crystal & symmetry & theory & VRH Poisson's ratio & longitudinal acoustic velocity (polycrystalline average) [km s⁻¹] & polycrystalline transverse sound velocity [km s⁻¹] & ΘD (elastic) [K] \\
\hline
GaGeLaY & Amm2 & GGA-PBEsol & 0.241 & 4.501 & 2.628 & 298.8 \\